Simulation summary

## a-SiO₂ with 4.1 F atoms/nm², etch step (*O)3SiF + CHF3(g) → (*O)2SiF2 + *OCHF2 (CHF3 breaking the Si-O back bond), attack on the 1.64 Å bond of the Si with pre-reaction bonds to F (1.56 Å) and O (1.61, 1.62, 1.64 Å), in a cell of 1.45 nm²
transition-state theory on HSE06-D3(BJ)//r2SCAN+rVV10 results
remark: r2SCAN+rVV10 missed its lab check on barriers; a lower path may exist; one patch of a glass that a learned potential made; one site of one small amorphous model; the surface is metastable, as it has a lower form
log10 of the rate of passage through the TS in s⁻¹ per free site from the gas-phase reactant at 1 Torr and 25 °C: -46.1
log10 of the rate of passage through the TS in s⁻¹ per free site from the gas-phase reactant at 1 Torr and 250 °C: -25.4
log10 of the rate of passage through the TS in s⁻¹ per free site from the gas-phase reactant at 1 Torr and 600 °C: -14.2
decadic logarithm of the barrier-crossing rate constant in s⁻¹ from the adsorbed state at 25 °C: -40.2
decadic logarithm of the barrier-crossing rate constant in s⁻¹ from the adsorbed state at 250 °C: -17.7
decadic logarithm of the barrier-crossing rate constant in s⁻¹ from the adsorbed state at 600 °C: -5.8